Calculated properties

When Sr2Au2Bi in P4/mbm is calculated with r²SCAN, the formation energy is -0.8 eV per atom.